First-principles data

## Cu3Co3Ni4 (P4mm)
DFT-PBE results
density: 8.944 g/cm³
average nearest-neighbor distance ⟨dNN⟩: 2.479 angstrom
a: 2.511 angstrom
length of lattice vector c: 17.73 angstrom
average distance from the Cu site to its 12 nearest neighbors: 2.532 angstrom